Task: estimate the r²SCAN result for the (10-11) facet of Pt₂ZrAl (P6₃/mmc, #194) (outermost layer Al, subsurface Zr).
Answer: WF 3.78 eV